Formula; System; Method; Remark; Segregation energy from a substitutional site in bulk Al (negative if bound) (most stable site) [eV]
Al(Mg) Σ11 (332)/[1-10] symmetric tilt grain boundary, fcc Al host with Mg at the boundary; one solute atom per 1.12 nm²; RPBE; the same calculation in r2SCAN missed its lab check; -0.23